Crystal & Symmetry & System & Functional & O height above the topmost atom of the film [Å] & Shortest O–Al adsorbate–substrate distance [Å] \\
\hline
Al₃Sc & Pm3̄m & freestanding 1.3 nm (110) film, 9-atomic-layer slab, Al termination on both surfaces, ordered O overlayer adsorbed on the upper one at a coverage of 4.2 atoms/nm² & r²SCAN & 0.48 & 1.75 \\